Compound & Method & Remark & Result \\
\hline
a-Si38C62 (density 2.567 g/cm³) & r²SCAN+rVV10 & a learned potential made the glass & constant-volume specific heat (harmonic approximation, 500 K) 1.06 J g⁻¹ K⁻¹; constant-volume specific heat (harmonic approximation, 600 K) 1.13 J g⁻¹ K⁻¹ \\
amorphous 68.4ZrO2·16.4Ta2O5·15.1Al2O3 & r²SCAN with HSE06's shift & a learned potential made the glass & calculated Tauc optical gap 4.956 eV; real part of the refractive index at 633 nm 2.067 \\
a-Ge14Te46Se40 & r²SCAN+rVV10 & a learned potential made the glass & dens. 5.03 g/cm^3 \\
a-Si0.87Zr0.13O0.669N0.887 & r²SCAN+rVV10 & a learned potential made the glass; this method failed its lab check; its conductivities tend to be low & AF thermal conductivity at 600 K 1.34 W/(m K) \\
a-Hf0.56La0.44O1.208N0.381 & r²SCAN+rVV10 & a learned potential made the glass & 300 K min. thermal conductivity (Cahill-Pohl) 0.76 W/(m K); high-temperature minimum thermal conductivity (Cahill model) 0.82 W/(m K); compressional wave velocity 4.46 km/s; S-wave velocity 2.24 km/s \\
amorphous 74TiO2·26BaO & r²SCAN+rVV10 & a learned potential made the glass; this method failed its lab check; its conductivities tend to be low & thermal conductivity at 300 K from Allen-Feldman theory 0.803 W/(m K); thermal diffusivity at 300 K 0.350 mm²/s \\
a-Si0.52La0.29Zr0.19O1.026N0.553 & r²SCAN+rVV10 & a learned potential made the glass & average BEC of La 4.14 e; average BEC of N -2.65 e; average BEC of O -2.24 e; average BEC of Si 3.23 e; average BEC of Zr 4.59 e \\
amorphous Si72Sc28 oxide & HSE06 & a learned potential made the glass & calculated Eg (with band tails) 5.555 eV \\